Simulation summary

| crystal | symmetry | system | functional | remark | result |
|---|---|---|---|---|---|
| Ni2GeSi | Pmm2 | (110) surface, 6.9 Å film | SevenNet-l3i5 (machine-learned potential) | - | surface energy 0.65 J m-2 |
| matlockite-type BaFCl | P4/nmm | O-on-F substitution, 25% O substitution | r2SCAN | - | unit-cell parameter a 4.461 angstrom; lattice parameter c 7.115 angstrom; average nearest-neighbor distance at the 4-coordinate dopant site 2.677 angstrom; volume change per atom 1.154 % |
| PdNi3 | P4/mmm | Ag-on-Pd substitution, 25% Ag substitution | PBE | doubtful: the average over energy may be far from the value at the Fermi level itself, and can even change the other way | spin polarisation of the electronic states near the Fermi level -64.48 % |
| K2CdZnBi2 | P-6m2 | (11-20) surface, 4.8 Å film | PBE | - | computed minimum direct band gap 1.011 eV |
| Ag2AlGaTe4 | I-4 | - | PBE | doubtful | orientationally averaged electronic relative permittivity ε_r,∞ 10.98; long-wavelength index of refraction (isotropic average) 3.314 |
| ScGaZnO4 | R3m | Cd-on-Sc substitution, substitution level 1/4 | PET-OMat-S (machine-learned potential) | - | ΔE_sub 7.53 eV |
| Na3Ag3O2I2 | P-4m2 | neutral O self-interstitial, 30-atom cell, chemical potentials of the pure elements | PBEsol | - | defect formation energy 0.17 eV |
| FeB-type YNi (010) surface | - | slab thickness = 6.1 Å | PBE | - | WF 3.49 eV |
| GaAlAs2 (100) surface | Pmn21 | slab thickness = 6.0 Å | HSE06@PBE | - | computed bandgap 0.94 eV |
| WMoTe4 | Cm | 2D slab, 1-layer-thick film | PBE+D3(BJ) | - | mean nearest-neighbour distance 2.721 angstrom; thickness excluding van der Waals radii 3.641 angstrom; unit-cell parameter a 3.508 angstrom; unit-cell parameter b 6.077 angstrom |
| ZrTiSi2 (100) surface | Pmn21 | slab thickness = 5.6 Å | PET-MAD-S 1.6 (machine-learned potential) | - | surface energy 1.97 J m-2 |
| Al2InGaP4 | Pm | - | r2SCAN | - | average volume per atom 21.7 Å3/atom |
| Ta3Ti2C5 | C2/m | - | PBEsol | - | unit-cell parameter a 10.29 angstrom; unit-cell parameter b 3.108 angstrom; lattice parameter c 7.606 angstrom |
| Sn2GeSeTe2 | P3m1 | neutral Sn vacancy (next to 6 Te), 24-atom cell | LDA | - | computed electronic gap between occupied and empty levels 0.000 eV |
| Al4PSbAs2 | I-4 | - | GFN1-xTB (tight binding) | - | v_t (polycrystal) 2.690 km/s; Debye temperature from elastic constants 318.7 K |
| Na2Te | Pnma | (010) surface, 9.6 Å film | PBE | - | conduction band minimum below the vacuum level 2.58 eV |
| PdZnAl4 | I422 | Sn-on-Zn substitution, substitution level 1/4 | PET-MAD-S 1.6 (machine-learned potential) | - | ΔE_sub 1.41 eV |
| InGaPSb | P3m1 | Sn substituting for Ga (next to 4 P), 12.5% Sn | HSE06 | doubtful | net μ_spin per cell 0.005 μ_B; highest spin moment of any atom 0.017 μ_B |
| Li3InGa | R3m | neutral Li vacancy (next to 3 Ga, 4 In and 7 Li), 35-atom cell, from the pure elements | PET-OMAD-S (machine-learned potential) | - | defect formation energy 0.84 eV |
| CsLaCdN2 (100) surface | Cmc21 | slab thickness = 3.7 Å | PBEsol | - | conduction band minimum below the vacuum level 1.38 eV |
| spinel ZnGa2O4 | - | neutral Zn vacancy, supercell of 28 atoms | PBEsol | - | net μ_spin per cell 1.999 μ_B; highest spin moment of any atom 0.362 μ_B |
| InGaPAs (100) surface | Pmn21 | slab thickness = 8.3 Å | HSE06@PBE | - | conduction band minimum below the vacuum level 3.72 eV |
| CdSnSb2 | R3m | Ga substituting for Sn, 1 in 7 | PET-OMAD-S (machine-learned potential) | - | ΔE_sub -0.07 eV |
| cation-ordered wurtzite Zn3WN4 | - | - | LDA | doubtful: it includes the strain energy of another functional's geometry | E_f -0.68 eV/atom |